DFT results

[DFT (PBE)] AlCoRhTi [#99], (1 1 0) facet, film 6.4 angstroms in thickness: surface energy = 1.75 J/m²
[DFT (PBEsol)] CaCoNiAs2 [I-4m2], (100) surface, 4.0 Å film: surface energy = 1.03 J/m²